First-principles data

zirconium niobium nitride ZrNbN2 in No. 123, +3.6% (001) biaxial strain by AM05 → density of states within about 0.2 eV of the Fermi energy 0.489 states/eV per atom
molybdenum nitride MoN in No. 194, cell parameters taken from NbN by PBEsol → density of states within about 0.2 eV of the Fermi energy 0.896 states/eV per atom, mean Fermi velocity ⟨v_F⟩ 3.397 10⁵ m/s
Ni4Sn3Si in Pm, -1.5% biaxial strain in the (010) plane by r²SCAN → density of states within about 0.2 eV of the Fermi energy 0.295 states/eV per atom, E_strain 2.823 meV per atom, mean in-plane stress σ_∥ (positive = tensile) -1.501 GPa
tantalum sulfide TaS in No. 194 by LDA+SOC → density of states within about 0.2 eV of the Fermi energy 0.618 states/eV per atom, mean Fermi velocity ⟨v_F⟩ 5.588 10⁵ m/s
zinc selenide ZnSe in No. 225 by PBE+D3(BJ) → density of states within about 0.2 eV of the Fermi energy 0.271 states/eV per atom, mean Fermi velocity ⟨v_F⟩ 4.996 10⁵ m/s, total energy per atom referenced to the zinc-blende (B3) structure 233.5 meV per atom
Au2Bi in Fd-3m by rVV10 → density of states within about 0.2 eV of the Fermi energy 0.239 states/eV per atom
NiRhAl2 intermetallic in No. 123 by PBE → density of states within about 0.2 eV of the Fermi energy 0.419 states/eV per atom, mean Fermi velocity ⟨v_F⟩ 4.780 10⁵ m/s
LaZnSn intermetallic in No. 46, [010] axis strained uniaxially by -0.8% by PBEsol → density of states within about 0.2 eV of the Fermi energy 0.608 states/eV per atom
CaCu5-type LaNi5 in No. 191, external pressure of 4 GPa by PBEsol → density of states within about 0.2 eV of the Fermi energy 1.050 states/eV per atom, degree of spin polarisation around E_F -16.97 %, highest spin magnetic moment among all atomic sites 0.317 μB
CoFe intermetallic in No. 65 by PBE → density of states within about 0.2 eV of the Fermi energy 0.811 states/eV per atom, degree of spin polarisation around E_F -64.26 %, highest spin magnetic moment among all atomic sites 2.564 μB [experimental value: CoFe (Pm-3m): ordered moment = 2.9 μB (for Fe, ordered alloy, neutron diffraction and magnetometer)]
Ti4InAl3 intermetallic in No. 65 by PBEsol → density of states within about 0.2 eV of the Fermi energy 0.891 states/eV per atom
Heusler Co2MnGa in Fm-3m, +4.5% uniaxial strain along [110], other dimensions held by PBEsol → density of states within about 0.2 eV of the Fermi energy 0.603 states/eV per atom, mean Fermi velocity ⟨v_F⟩ 1.904 10⁵ m/s, degree of spin polarisation around E_F 67.50 %, highest spin magnetic moment among all atomic sites 2.644 μB, E_strain 25.16 meV per atom, σ (uniaxial, tension positive) 15.15 GPa [experimental value: unstrained Co2MnGa (L21, Fm-3m): ordered moment = 3 μB (for Mn)]
WNbP2Cl2 in No. 187, cell parameters taken from WCrP2Cl2 by PBE → density of states within about 0.2 eV of the Fermi energy 0.518 states/eV per atom
romarchite (SnO), -1.6% (001) biaxial strain by rSCAN → density of states within about 0.2 eV of the Fermi energy 0.043 states/eV per atom
WVS2Se2 in No. 156 by LDA → density of states within about 0.2 eV of the Fermi energy 0.553 states/eV per atom, highest spin magnetic moment among all atomic sites 0.000 μB, degree of spin polarisation around E_F -31.74 %
ThPb2 intermetallic in No. 129 by vdW-DF-cx → density of states within about 0.2 eV of the Fermi energy 0.668 states/eV per atom
Ni3Al5 intermetallic in No. 123, -2% (001) biaxial strain by LDA (remark: doubtful: the k-mesh, or the interpolation on it, may be too coarse) → density of states within about 0.2 eV of the Fermi energy 0.273 states/eV per atom
tantalum titanium nickel silicide TaTi2Ni2Si3 in No. 6, cell parameters taken from HfTi2Ni2Si3 by vdW-DF → density of states within about 0.2 eV of the Fermi energy 0.982 states/eV per atom
Sc6GaC2Bi in No. 123, [001] axis strained uniaxially by +2% by PBEsol → density of states within about 0.2 eV of the Fermi energy 0.513 states/eV per atom, E_strain 4.665 meV per atom, σ (uniaxial, tension positive) 4.155 GPa
Sc in Im-3m by r²SCAN → density of states within about 0.2 eV of the Fermi energy 2.265 states/eV per atom, mean Fermi velocity ⟨v_F⟩ 2.342 10⁵ m/s, Voigt–Reuss–Hill shear modulus 14.39 GPa, E_Hill 39.82 GPa, elastic stiffness c11 64.97 GPa, elastic stiffness c12 53.49 GPa [experimental value: Sc (hexagonal, P63/mmc): shear modulus = 29.1 GPa; Sc (α, P63/mmc): Young's modulus = 74.4 GPa (300 K)]
Ti2TaMo3 intermetallic in No. 65 by PBE → density of states within about 0.2 eV of the Fermi energy 1.084 states/eV per atom
TaNbCN in No. 186, -1.6% (0001) biaxial strain by PBEsol → density of states within about 0.2 eV of the Fermi energy 0.302 states/eV per atom, E_strain 10.56 meV per atom, mean in-plane stress σ_∥ (positive = tensile) -9.525 GPa
NaCl-type InTe, external pressure of 0.5 GPa by PBEsol → density of states within about 0.2 eV of the Fermi energy 0.444 states/eV per atom, mean Fermi velocity ⟨v_F⟩ 10.45 10⁵ m/s
PtNi2 intermetallic in No. 11, FM state by LDA → density of states within about 0.2 eV of the Fermi energy 1.625 states/eV per atom, degree of spin polarisation around E_F -62.55 %, highest spin magnetic moment among all atomic sites 0.688 μB